## Nb$_2$LiNaO$_6$ (R32, #155)
SevenNet-0 (machine-learned potential) results
formation energy: -2.4 eV/atom

## SnTe$_2$ (tin ditelluride) (I$\bar{4}$2d, #122)
DFT-PBEsol results
volume: 36 Å³/atom